{"compound": "W2GeSi3", "space_group": "Cmmm", "method": "PET-OMAD-S (machine-learned potential)", "ΔEf [eV atom⁻¹]": -0.32}